DFT (LDA) predicts that Cd₃PbSe₂Te₂ (space group Cm) has a volume of 30.5 Å³/atom.